According to r2SCAN, Ca₃Au₂In₃ in P6̄2m has an electrons per atom (filled shells, Au 5d) of 9.8, a band centre from the Fermi level (filled shells, Au 5d) of -4.89 eV, an electrons per atom (filled shells, In 5s) of 1.4, a band centre from the Fermi level (filled shells, In 5s) of -5.28 eV, an electrons per atom (filled shells, In 5p) of 2.6 and a band centre from the Fermi level (filled shells, In 5p) of -2.14 eV.
According to r2SCAN, HfTi3N4 in Pm-3m has an electrons per atom (filled shells, Hf 5d) of 2.3, a band centre from the Fermi level (filled shells, Hf 5d) of -5.24 eV, an electrons per atom (filled shells, Ti 3d) of 2.5, a band centre from the Fermi level (filled shells, Ti 3d) of -3.78 eV, an electrons per atom (filled shells, N 2p) of 4.2 and a band centre from the Fermi level (filled shells, N 2p) of -5.53 eV.
According to r2SCAN, SrPdPtGa₅ in Imm2 has an electrons per atom (filled shells, Pd 4d) of 9.3, a band centre from the Fermi level (filled shells, Pd 4d) of -3.90 eV, an electrons per atom (filled shells, Pt 5d) of 9.0, a band centre from the Fermi level (filled shells, Pt 5d) of -4.01 eV, an electrons per atom (filled shells, Ga 4s) of 1.1 and a band centre from the Fermi level (filled shells, Ga 4s) of -6.46 eV.
According to r2SCAN, Rh₃PdSn₂ in Cmmm has an electrons per atom (filled shells, Rh 4d) of 8.5, a band centre from the Fermi level (filled shells, Rh 4d) of -2.39 eV, an electrons per atom (filled shells, Pd 4d) of 9.3, a band centre from the Fermi level (filled shells, Pd 4d) of -2.90 eV, an electrons per atom (filled shells, Sn 5s) of 1.3 and a band centre from the Fermi level (filled shells, Sn 5s) of -8.49 eV.
At the r2SCAN level, Y₂MnFeGe₂C in Cm shows an electrons per atom (filled shells, Y 4d) of 2.1, an electrons per atom (filled shells, Mn 3d) of 5.7, a band centre from the Fermi level (filled shells, Mn 3d) of -2.78 eV, an electrons per atom (filled shells, Fe 3d) of 6.7, a band centre from the Fermi level (filled shells, Fe 3d) of -2.59 eV and an electrons per atom (filled shells, Ge 4s) of 1.4.
According to r2SCAN+rVV10, GaIrS₃ in P2₁/m has an electrons per atom (filled shells, Ga 4s) of 1.0, a band centre from the valence band top (filled shells, Ga 4s) of -7.65 eV, an electrons per atom (filled shells, Ga 4p) of 1.6, an electrons per atom (filled shells, Ir 5d) of 7.6, a band centre from the valence band top (filled shells, Ir 5d) of -2.81 eV and an electrons per atom (filled shells, S 3p) of 4.5.
According to r2SCAN, Sr₅Mg₄In in P4/mmm has an electrons per atom (filled shells, In 5s) of 1.7, a band centre from the Fermi level (filled shells, In 5s) of -5.05 eV, an electrons per atom (filled shells, In 5p) of 3.0 and a band centre from the Fermi level (filled shells, In 5p) of -1.10 eV.
At the r2SCAN level, RbNaSnO₃ in C2/c shows an electrons per atom (filled shells, O 2p) of 5.1 and a band centre from the valence band top (filled shells, O 2p) of -1.54 eV.
At the r2SCAN+rVV10 level, La₂SbN in Pnma shows an electrons per atom (filled shells, La 5d) of 1.7, a band centre from the valence band top (filled shells, La 5d) of -2.37 eV, an electrons per atom (filled shells, La 4f) of 0.2, a band centre from the valence band top (filled shells, La 4f) of -1.83 eV, an electrons per atom (filled shells, Sb 5s) of 1.6 and a band centre from the valence band top (filled shells, Sb 5s) of -8.44 eV.
At the r2SCAN level, Ca3Ge2 in P4/mbm shows an electrons per atom (filled shells, Ge 4s) of 1.7, a band centre from the Fermi level (filled shells, Ge 4s) of -7.92 eV, an electrons per atom (filled shells, Ge 4p) of 3.9 and a band centre from the Fermi level (filled shells, Ge 4p) of -1.70 eV.
At the r2SCAN+U level, Ce₂Br₂Cl₃ in C2/m shows an electrons per atom (filled shells, Ce 5d) of 1.2, a band centre from the valence band top (filled shells, Ce 5d) of -5.60 eV, an electrons per atom (filled shells, Ce 4f) of 1.4, a band centre from the valence band top (filled shells, Ce 4f) of -0.77 eV, an electrons per atom (filled shells, Br 4p) of 5.4 and a band centre from the valence band top (filled shells, Br 4p) of -4.79 eV.
According to r2SCAN, Nb₂NiRh in I4/mmm has an electrons per atom (filled shells, Nb 4d) of 4.2, a band centre from the Fermi level (filled shells, Nb 4d) of -2.46 eV, an electrons per atom (filled shells, Ni 3d) of 8.8, a band centre from the Fermi level (filled shells, Ni 3d) of -2.07 eV, an electrons per atom (filled shells, Rh 4d) of 8.2 and a band centre from the Fermi level (filled shells, Rh 4d) of -3.21 eV.
At the r2SCAN level, CeRhAs in Pnma shows an electrons per atom (filled shells, Ce 5d) of 2.3, a band centre from the valence band top (filled shells, Ce 5d) of -2.78 eV, an electrons per atom (filled shells, Ce 4f) of 1.1, a band centre from the valence band top (filled shells, Ce 4f) of -0.86 eV, an electrons per atom (filled shells, Rh 4d) of 8.3 and a band centre from the valence band top (filled shells, Rh 4d) of -2.58 eV.
According to r2SCAN, NaLa(NH2)4 in Cc has an electrons per atom (filled shells, H 1s) of 0.4 and a band centre from the valence band top (filled shells, H 1s) of -5.68 eV.
At the r2SCAN level, TaNb₆Pt in Amm2 shows an electrons per atom (filled shells, Ta 5d) of 3.9, a band centre from the Fermi level (filled shells, Ta 5d) of -2.01 eV, an electrons per atom (filled shells, Nb 4d) of 4.3, a band centre from the Fermi level (filled shells, Nb 4d) of -1.85 eV, an electrons per atom (filled shells, Pt 5d) of 8.7 and a band centre from the Fermi level (filled shells, Pt 5d) of -4.38 eV.
At the r2SCAN level, Rb₃Ag₂PdF₉ in P3̄m1 shows an electrons per atom (filled shells, F 2p) of 5.7 and a band centre from the Fermi level (filled shells, F 2p) of -4.24 eV.
At the r2SCAN+rVV10 level, C26H8F2N4S4 in P-1 shows an electrons per atom (filled shells, S 3p) of 3.8, a band centre from the valence band top (filled shells, S 3p) of -3.80 eV, an electrons per atom (filled shells, F 2p) of 5.2 and a band centre from the valence band top (filled shells, F 2p) of -6.84 eV.
At the r2SCAN level, Hf₃GeO₈ in P4̄3m shows an electrons per atom (filled shells, Hf 5d) of 1.6, a band centre from the valence band top (filled shells, Hf 5d) of -3.35 eV, an electrons per atom (filled shells, Ge 4s) of 0.6, a band centre from the valence band top (filled shells, Ge 4s) of -7.21 eV, an electrons per atom (filled shells, Ge 4p) of 0.9 and a band centre from the valence band top (filled shells, Ge 4p) of -4.50 eV.
At the r2SCAN+U level, LaCrSnO₆ in P3̄1c shows an electrons per atom (filled shells, Sn 5s) of 0.6, a band centre from the valence band top (filled shells, Sn 5s) of -6.25 eV, an electrons per atom (filled shells, Sn 5p) of 0.8, a band centre from the valence band top (filled shells, Sn 5p) of -4.08 eV, an electrons per atom (filled shells, O 2p) of 4.8 and a band centre from the valence band top (filled shells, O 2p) of -2.53 eV.
At the r2SCAN level, Zr₂Rh₂BiSb in Pm shows an electrons per atom (filled shells, Zr 4d) of 2.9, a band centre from the valence band top (filled shells, Zr 4d) of -2.11 eV, an electrons per atom (filled shells, Rh 4d) of 8.4, a band centre from the valence band top (filled shells, Rh 4d) of -2.68 eV, an electrons per atom (filled shells, Bi 6s) of 1.6 and a band centre from the valence band top (filled shells, Bi 6s) of -11.43 eV.
According to r2SCAN, Sc2PTe in R3m has an electrons per atom (filled shells, Sc 3d) of 1.9, a band centre from the Fermi level (filled shells, Sc 3d) of -2.64 eV, an electrons per atom (filled shells, P 3p) of 4.1, a band centre from the Fermi level (filled shells, P 3p) of -3.35 eV, an electrons per atom (filled shells, Te 5s) of 1.7 and a band centre from the Fermi level (filled shells, Te 5s) of -11.97 eV.
According to r2SCAN+U, MnWMoO₆ in Pc has an electrons per atom (filled shells, O 2p) of 4.9 and a band centre from the valence band top (filled shells, O 2p) of -4.22 eV.
At the r2SCAN+rVV10 level, Cs₃Y₂USe₆ in C2/m shows an electrons per atom (filled shells, Se 4p) of 4.9 and a band centre from the valence band top (filled shells, Se 4p) of -3.36 eV.
According to r2SCAN+U, Ag₂CuMgF₆ in P2₁/c has an electrons per atom (filled shells, Ag 4d) of 10, a band centre from the valence band top (filled shells, Ag 4d) of -0.51 eV, an electrons per atom (filled shells, Cu 3d) of 9.1, a band centre from the valence band top (filled shells, Cu 3d) of -3.65 eV, an electrons per atom (filled shells, F 2p) of 5.8 and a band centre from the valence band top (filled shells, F 2p) of -3.74 eV.